Calculated properties

r2SCAN+rVV10 gives CsLiHf2S5 in Cm, no. 8 a D_calc of 4.40 g/cm^3, a decomposition energy ΔEd (compound minus competing phases) of 16 meV/atom and an atomisation energy per atom of 5.22 eV per atom.

r2SCAN, of the electrons alone, at long wavelengths gives Na3TeF in P63/mmc, no. 194 a real part of the refractive index of 1.938 and an optical birefringence of 0.060.

r²SCAN gives CrS in C2/c a highest hole effective mass in any crystal direction of 2.39 m_e, a separation ΔE between the top valence band and the next lower band at the hole band edge of 0.36 eV, a minimum energy separation to the next conduction band for states near the CBM of 0.37 eV and a minimum splitting between the top two valence bands near the VBM of 0.07 eV.

r²SCAN predicts that SrPtS in Cmc21, no. 36 has a volume of 25 Å³/atom.

HSE06 gives cubic perovskite TlCaF3 a ΔHf of -3.1 eV per atom.

r2SCAN+rVV10 predicts that K2AgBi in Cmcm has a highest hole effective mass in any crystal direction of 2.00 m_e, a separation ΔE between the top valence band and the next lower band at the hole band edge of 0.39 eV, a minimum energy separation to the next conduction band for states near the CBM of 0.13 eV, a minimum splitting between the top two valence bands near the VBM of 0.20 eV, a heavier-carrier mean m* of 1.86 m_e and an electron–hole directional contrast of 1.8.

r2SCAN+rVV10 predicts that NiAs-type PtSb has a volume-normalized absorption cross-section of a small spherical particle in water, averaged over λ = 700–1350 nm of 3.3 μm² per μm³ and a volume-normalized absorption cross-section of a small spherical particle in water, averaged over λ = 400–700 nm of 21.4 μm² per μm³.

r2SCAN+rVV10 gives kagome potassium vanadium antimonide a D_calc of 5.73 g/cm^3, a decomposition energy ΔEd (compound minus competing phases) of 25 meV/atom, an atomisation energy per atom of 3.60 eV per atom and a density of states at the Fermi level of 0.32 per eV per atom.

a learned potential, quasi-harmonic to first order, on a structure that the potential relaxed and DFT didn't gives Ni3MnO4 in R-3m, no. 166 a coefficient of linear thermal expansion parallel to c at room temperature (machine learning force field) of 10.5 ppm/K.

r²SCAN gives Zr4CON2 in R-3m, no. 166 a net spin moment of 0.0 μ_B/atom.

r²SCAN predicts that sodium magnesium fluoride in R3c, no. 161 has a net spin moment of 0.0 μ_B/atom.

r²SCAN gives Li2BaBi2 in P4/nmm, no. 129 a net spin moment of 0.0 μ_B/atom.

r²SCAN predicts that Li6WN4 in P42/nmc has an ε∞ (r2SCAN) of 4.46.

HSE06 predicts that K2Na3LiSb2 in R3m, no. 160 has a calculated min. direct gap of 1.59 eV.

r2SCAN+rVV10 gives beta-gold monoselenide a net spin moment of 0.0 μ_B/atom.

HSE06 gives In2Te3Se2 in Cmc21, no. 36 a calculated energy band gap of 1.2 eV.